formula & space group & theory & E$_{f}$ [eV per atom] \\
\hline
PaNi5 & F-43m & r2SCAN & -0.34 \\
IBr2Cl & P21/m & r2SCAN+rVV10 & -0.11 \\